First-principles data

compound & case & functional & remark & Eckart κ(T) for the highest transition state at T = 100 °C & Eckart κ(T) for the highest transition state at T = 200 °C & Eckart κ(T) for the highest transition state at T = 300 °C & Eckart κ(T) for the highest transition state at T = 400 °C \\
\hline
gas-phase reaction MoO2Br2 + SiH(NH2)3 → MoH(O)2Br + SiBr(NH2)3 & second reactant: a molecular model of a hydride on nitride; surface modeled: silicon nitride & ωB97M-V//ωB97X-D3(BJ) (ωB97X-V for some structures) & another of the model's groups binds in the highest saddle, which may lie too low & 1 & 1 & 1 & 1 \\
gas-phase silylation Rh(acac)(cod) + Si2H6 → Rh(SiH3)(cod) + SiH3OC(CH3)(CHC(CH3)(O)) & acac: acetylacetonate, cod: 1,5-cyclooctadiene & ωB97M-V//ωB97X-D3(BJ) & - & 1 & 1 & 1 & 1 \\
the gas-phase protolysis TaCl5 + (CH3)2NNH2 → Ta(CH3N(CH3)NH)Cl4 + HCl & - & ωB97M-V//ωB97X-D3(BJ) & - & 1 & 1 & 1 & 1 \\
gas-phase abstraction Ru(CH2CHCHCH2)(PhEt) + Cl → Ru(cyclo[C(CH2CH2)CHCHCHCHCH])(CH2CHCHCH2) + HCl & PhEt: ethylbenzene & ωB97M-V//ωB97X-D3(BJ) & - & 1 & 1 & 1 & 1 \\
the gas-phase oxidative addition PtCl2(CO) + CH4 → PtH(CH3)Cl2(CO) & - & ωB97M-V//ωB97X-D3(BJ) & - & 1.4 & 1.2 & 1.1 & 1.1 \\
gas-phase oxidative-addition pathway from Rh(CH$_2$CHCH$_2$)(CO)$_2$ + H$_2$O to RhH(CH$_2$CHCH$_2$)(OH)(CO)$_2$ & - & ωB97M-V//ωB97X-D3(BJ) & - & 2.4 & 1.7 & 1.4 & 1.3 \\
gas-phase reaction Si(CH3)3(OCH3) + Si(CH3)(OSiH3)3 → Si(CH3)4 + Si(OCH3)(OSiH3)3 & second reactant: a molecular model of a methyl; surface modeled: a low-k organosilicate & ωB97M-V//ωB97X-D3(BJ) & - & 1 & 1 & 1 & 1 \\
the gas-phase protolysis Ir(MeCp)(cod) + CH3OH → Ir(CH3O)(cod) + MeCpH & MeCpH: 1-methylcyclopentadiene, cod: 1,5-cyclooctadiene & ωB97M-V//ωB97X-D3(BJ) & - & 1 & 1 & 1 & 1 \\
gas-phase reaction ZrF$_4$ + CH$_3$OH → Zr(CH$_3$O)F$_3$ + HF & - & ωB97M-V//ωB97X-D3(BJ) & - & 1 & 1 & 1 & 1 \\
the gas-phase oxidative addition Ru(CH2CHCHCH2)(CO)2 + SiH4 → RuH(CH2CHCHCH2)(SiH3)(CO)2 & - & ωB97M-V//ωB97X-D3(BJ) & - & 1 & 1 & 1 & 1 \\
the gas-phase ligand exchange MoF6 + Al(CH3)2Cl → MoClF5 + Al(CH3)2F & - & ωB97M-V//ωB97X-D3(BJ) & - & 1 & 1 & 1 & 1 \\
insertion reaction BCl$_3$ + SiCl$_2$ → BCl$_2$SiCl$_3$ in the gas phase & - & ωB97M-V//ωB97X-D3(BJ) & - & 1 & 1 & 1 & 1 \\